First-principles data

With HSE06, we obtain for the Zr-Y pair (Zr_Hf–Y_Hf) in monoclinic HfO2 (P2_1/c, monoclinic) (charge +1, spin 1, about C1 symmetry, nucleus: O with 2 Hf at 2.10 to 2.12 Å, 1 Y at 2.25 Å and 1 O at 2.27 Å, 2.65 Å from the atom with the most spin) a smallest-magnitude principal value of the ¹⁷O hyperfine tensor of 6.27 MHz, a ¹⁷O HFC principal value Aii (second largest in magnitude) of 7.47 MHz, an oxygen-17 hyperfine interaction tensor eigenvalue farthest from zero of -109 MHz and a core-polarization contribution to the ¹⁷O isotropic hyperfine coupling constant of 33.0 MHz.